Formula; Space group; System; Theory; Result
USn; R-3m; +1.6% uniaxial strain along [0001]; WC; magnetic moment per atom 1.01 μB per atom
EuHgPb; P63mc; -; HISS; "density of states N(E) averaged over approximately EF ± 0.2 eV 0.086 states/eV per atom; spin polarization ratio near the Fermi energy 50.42 %; largest local magnetic moment (spin contribution) 7.002 μ_B"
InSeS; C2/m; -; vdW-DF2; bulk elastic modulus 33 GPa
Pd5MnP; P4/mmm; -; MACE-MPA-0 (machine-learned potential); lowest zone-center optical phonon frequency (negative if imaginary) 78.99 cm-1
PtZrSnSe6; P-31c; -; r²SCAN+rVV10; formation enthalpy -0.75 eV per atom
Mg2Pb2SSe3; P4mm; pressurized to 4.5 GPa; GLLB-SC; harmonic average of the effective mass of holes over crystal directions 0.303 m_0
Fe4Au2Ag; Cmmm; -; r²SCAN; magnetic moment per atom 1.62 μB per atom
VTe2; P63mc; -; rev-vdW-DF2; magnetic moment per atom 0.26 μB per atom